Calculated properties

revPBE0 run on BiGa2AlN4 (bismuth gallium aluminum nitride) [Aem2, No. 39] finished: calculated bandgap energy = 1.75 eV
HSE run on intermetallic La2Pt [R-3m, No. 166] finished: D(E) averaged from about 0.2 eV below to about 0.2 eV above EF = 0.876 states/eV per atom, ⟨vF⟩ = 4.655 10⁵ m/s